DFT results

Calculations on the point defect P_S (site 2 of 5) in ordered Hg₀.₄Zn₀.₆S [Cm] (1 in 15) with DFT (PBEsol) (remark: doubtful: it relaxed to a cell whose proportions differ from the given one's by over 8%) yield a substitution energy of 2.18 eV.
Calculations on the point defect P_S (site 4 of 4) in CdS₃Zn₂ [R3] (1 in 12) with DFT (PBE) yield a substitution energy of 2.29 eV.
Calculations on the point defect Sb_Hg (site 2 of 3) in ordered Hg₀.₅Zn₀.₅S [P3m1] (1 in 9) with PET-OMat-S (machine-learned potential) yield a substitution energy of 0.79 eV.
With PET-OMat-S (machine-learned potential), we obtain for the point defect Cd_Al in 3R-copper aluminum dioxide (1 in 7) a substitution energy of 6.08 eV.
Calculations on the point defect As_Se in zinc-blende cadmium(II) selenide [F4̄3m] (1 in 16) with PBEsol+D3 (remark: doubtful: it includes the strain energy of another functional's geometry) yield a substitution energy of 2.07 eV.
Calculations on the point defect Hf_Y in AuCu₄Y [F4̄3m] (1 in 4) with vdW-DF-cx (remark: doubtful: it includes the strain energy of another functional's geometry) yield a substitution energy of 0.48 eV.
With PET-OMAD-S (machine-learned potential), we obtain for Ti substituting for Nb in AlB2-type NbB2 [P6/mmm] (under +1.2% of biaxial strain in the (0001) plane, 1 in 8) a substitution energy of -1.10 eV.
With vdW-DF-C09, we obtain for the point defect Ta_W in S₄VW [P6̄m2] (1 in 4) (remark: doubtful: it includes the strain energy of another functional's geometry) a substitution energy of -0.60 eV.
Calculations on the point defect Be_B (3-fold site) in AsB₃N₂ [Cm] (1 in 18) with DFT (PBE) yield a substitution energy of 0.55 eV.
Calculations on the point defect W_Nb in niobium monoarsenide [I4₁md] (1 in 18) with WC (remark: doubtful: it includes the strain energy of another functional's geometry) yield a substitution energy of 1.47 eV.
Calculations on Si substituting for P in wurtzite BP [P63mc] (1 in 18) with SCAN (remark: doubtful: it includes the strain energy of another functional's geometry) yield a substitution energy of 1.85 eV.
With vdW-DF-cx, we obtain for the point defect Nb_W (site 3 of 3) in ordered W₀.₇₅Mo₀.₂₅O₃ [P4] (1 in 6) (remark: doubtful: it includes the strain energy of another functional's geometry) a substitution energy of 0.22 eV.